First-principles data

| Formula | Symmetry | System | Theory | Remark | Result |
|---|---|---|---|---|---|
| uncovered, distorted (100) face of TaN in its cubic phase | - | Cl atom (bonded to Si, and to Ta of the surface; one of 3 alike) of intact adsorbed SiCl4, surface coverage 0.65 nm⁻² | RPBE ΔSCF on r²SCAN+rVV10 geometries | its lab check passed, but had no case like this; the thin slab distorts; the surface is metastable, as it has a lower form; partly dissociated, with a bond stretched by over 18%; the slab is probably too thin, so it may be 0.4 eV off; at best metastable, as a reacted form is lower | EB(Cl 2p3/2) (EF = 0, calibrated to one experimental line) 199.29 eV |
| monoclinic hafnia | - | complex of Sn substituting for Hf and Sn substituting for Hf, charge +1, spin 1/2, about C1 symmetry, nucleus: Hf with 7 O at 2.03 to 2.21 Å, 2.18 Å from the atom with the most spin | r²SCAN on HSE06 geometries | the isotropic part lacks core polarization | ¹⁷⁷Hf Fermi contact hyperfine interaction -14.6 MHz; dipolar ¹⁷⁷Hf hyperfine coupling constant T (A∥ = a_iso + 2T) -0.53 MHz |
| non-crystalline In–Ga–Zn oxide with [In]:[Ga]:[Zn] = 2:1:3 | - | O atom (bonded to 1 In and 2 Ga; 3.71 Å from the defect) at an O vacancy holding one H (charge +1; as H on metal; the missing O was bonded to 2 In and 1 Ga; nearest metals In at 2.1 Å, In at 2.3 Å, Ga at 2.7 Å, Zn at 3.0 Å and Ga at 3.2 Å) | DFT-r2SCAN | not checked against measurements; a learned potential made the glass; includes a lasting rearrangement of the glass; without the cell's charged background, about 0.2 eV higher per unit of positive charge; with the core hole its sign may differ | initial-state oxygen 1s core-electron binding energy minus its mean value in the film without defects 0.05 eV; O 1s binding energy shift in the initial-state approximation, relative to the same atom without the defect -0.01 eV |
| gaseous PtF5I | - | - | PW6B95-D3(BJ)//ωB97X-D3(BJ) | the singlet is spin-contaminated, so the true gap may be twice this; strong spin-orbit coupling is left out | singlet energy relative to the triplet 1.6 kJ/mol |
| germanium | - | substitutional Co atom, at the measured lattice, charge -2, spin 3/2, about Td symmetry, nucleus: Ge with 1 Co at 2.35 Å and 3 Ge at 2.45 Å, 2.35 Å from the atom with the most spin, mean of 4 alike | DFT-HSE06 | the isotropic part lacks core polarization | isotropic ⁷³Ge hyperfine constant -8.84 MHz; b(⁷³Ge) (hyperfine tensor with A∥ = a + 2b) 0.13 MHz |
| HCOO* on Ir(111) at an EtCp precoverage of 1.9 nm⁻² | - | A = 1.61 nm² | RPBE//rev-vdW-DF2 | the same calculation in rev-vdW-DF2 missed its lab check on clean surfaces; the clean surface's cell may differ in width | shift in adsorption energy vs. the clean surface (positive if weaker) 0.06 eV |
| aluminum nitride | - | complex of the Al vacancy and Mg substituting for Al, charge -1, spin 3/2, about Cs symmetry, nucleus: Mg with 4 N at 2.00 to 2.03 Å, part of the defect, 2.02 Å from the atom with the most spin | DD-PBE0 on HSE06 geometries | the sign means little, as η is near 1 | ²⁵Mg NQCC -3.79 MHz |
| gallium vacancy in the vicinity of the interface between a pseudomorphic In0.5Ga0.5As layer and InP(001) | - | in In0.5Ga0.5As, 2.3 Å from interface 1, bonded to 4 As atoms | DFT-HSE06 | one site in one model; the defect moves or rebonds away from this site | total spin moment in charge state 0 1 μB; shortest As···As separation across the vacancy, charge state 0 2.49 Å; Hirshfeld spin moment of the In atom carrying the most spin, charge state 0 0.26 μB |
| gallium arsenide | - | complex of N substituting for As and Cu substituting for Ga, -2 charge state, C_3v configuration | RPBE at r²SCAN's lattice | - | mean N–Ga distance over 3 neighbors of the defect N atom in a 64-site cell with one k-point 2.003 Å |
| non-crystalline In–Ga–Zn oxide with [In]:[Ga]:[Zn] = 10:1:1 | - | In atom (bonded to 6 O; 2.99 Å from the defect) at interstitial H (charge +1; as a hydroxyl; nearest metals In at 2.8 Å, In at 2.9 Å, In at 2.9 Å, In at 3.0 Å and In at 3.0 Å) | DFT-r2SCAN | not checked against measurements; a learned potential made the glass; includes a lasting rearrangement of the glass; without the cell's charged background, about 0.2 eV higher per unit of positive charge; with the core hole its sign may differ | initial-state indium 1s core-electron binding energy minus its mean value in the film without defects -0.01 eV; In 1s binding energy shift in the initial-state approximation, relative to the same atom without the defect -0.17 eV |
| (0001) surface of β-Si3N4 terminated by NH2 (6.0 nm⁻²) and NH (6.0 nm⁻²) | - | etch step (*N)2Si(OH)2 + HF(g) → (*N)SiF(OH)2 + *NH (HF breaking the Si-N back bond; once the site has reacted with 1 H2O; the site also has a dative bond to *NH2), in-plane cell area of 1.50 nm² | HSE06-D3(BJ)//r²SCAN+rVV10 with a ωB97M-V cluster correction | not checked against measurements; includes the relief of any strain from the step before; other bonds change too | energy of reaction (infinitely separated reactants to product) -1.82 eV |
| the reaction SiHCl3* → SiHCl2* + Cl* on Si-terminated NbSi2(10-12) precovered with 3.9 CH3O per nm² | - | 1.53 nm² cell | harmonic transition-state theory on rev-vdW-DF2 | this method missed its lab check on clean surfaces' barriers; it may split as it lands; the path may rise further; only an estimate, as no saddle converged; may be too fast, as any rise to the separated fragments isn't counted | log10 kf(200 °C) in s⁻¹ 7.8; log10 kf(300 °C) in s⁻¹ 8.5; log10 kf(400 °C) in s⁻¹ 9.0 |
| C-type yttria | - | Ta_i migration, path: the lowest for long-range travel, charge +2 | DFT-HSE06 | a change of spin could lower the barrier; the supercell may bias an open shell's anisotropy; not checked against measurements | strain derivative of the migration barrier for biaxial strain in the (001) plane (tensile positive), minimum over orientations -208 meV/%; strain derivative of the migration barrier for biaxial strain in the (001) plane (tensile positive), maximum over orientations 128 meV/%; minimum strain derivative of the migration barrier over orientations, uniaxial stress along [110] (tensile strain positive) -181 meV/%; maximum strain derivative of the migration barrier over orientations, uniaxial stress along [110] (tensile strain positive) 99 meV/% |
| lone Ti adatom on free-standing phosphorene-like (puckered) monolayer SnSe | - | - | DFT-HSE06 | the same atoms are lower as another defect; such values missed their lab check | (0/1+) CTL above the VBM 0.85 eV; (0/1+) CTL below the CBM 0.75 eV; defect level ε(+1/0) with respect to the vacuum level -3.93 eV; (1−/0) CTL above the VBM 1.26 eV; (1−/0) CTL below the CBM 0.34 eV; defect level ε(0/-1) with respect to the vacuum level -3.52 eV |
| diamond (carbon) | - | complex of a substitutional S atom and a substitutional Ge atom, charge -1, spin 1/2, about Cs symmetry, nucleus: C with 4 C at 1.53 to 1.59 Å, 4.56 Å from the atom with the most spin | r²SCAN on HSE06 geometries | in a test radical the isotropic part was over 25% off the all-electron value | A_iso(¹³C) 59.4 MHz; ¹³C anisotropic hyperfine parameter b (A∥ = a + 2b) -0.37 MHz |
| Ti | P63/mmc | free-standing 1.78 nm thick (10-11) film, 16 atomic layers, both faces Ti-terminated and cut 0.37 Å above the next layer | RPBE on rescaled r²SCAN geometries | this method missed its lab check on elements' work functions | work function 3.91 eV |